Formula & Symmetry & System & Functional & Result \\
\hline
O$_6$Pt$_3$Zn & #65 & - & r2SCAN meta-GGA & lattice thermal conductivity in its best direction at 300 K by the Boltzmann equation in r2SCAN 27.38 W/(m K) \\
N$_2$NaTa & #166 & - & MPB, on r2SCAN with the gap of HSE06 & shortest wavelength at which a waveguide's dispersion is anomalous 713 nm \\
Ag$_2$HgSe$_3$SiTe & #8 & - & r2SCAN+rVV10 & density 6.36 g/cm³; energy above competing phases 51 meV/atom; cohesive energy 3.05 eV/atom \\
Tm3Ni3Al & Cmcm & - & r2SCAN meta-GGA & shear modulus 28 GPa; Young's modulus 78 GPa \\
leucophanite (BeCaFNaO$_6$Si$_2$) & - & - & r2SCAN meta-GGA & computed band gap 6.19 eV \\
Na$_2$Ni$_3$O$_5$ & #2 & - & r2SCAN+U & shear modulus 89 GPa; Young's modulus 220 GPa \\
orthorhombic perovskite neodymium scandate & - & temperature: 300, grain: 20, mass of: Sc, mass: 69.7 & Boltzmann equation in the hybrid HSE06, with Sc's mass set to 69.7 & mean lattice thermal conductivity at 300 K by the Boltzmann equation in HSE06, with one element's mass changed 4.84 W/(m K); lattice thermal conductivity in its best direction at 300 K by the Boltzmann equation in HSE06, with one element's mass changed 5.24 W/(m K); lattice thermal conductivity in its worst direction at 300 K by the Boltzmann equation in HSE06, with one element's mass changed 4.56 W/(m K); ratio of the best direction's lattice thermal conductivity to the worst's at 300 K by the Boltzmann equation in HSE06, with one element's mass changed 1.15; mean lattice thermal conductivity with one isotope of each element at 300 K by the Boltzmann equation in HSE06, with one element's mass changed 4.88 W/(m K); mean width of the phonons, as a share of their frequency, at 300 K by the Boltzmann equation in HSE06, with one element's mass changed 2.64 % \\
C$_4$Er$_4$U & #87 & - & r2SCAN, from the optical spectrum & plasma energy of the free electrons 2.11 eV \\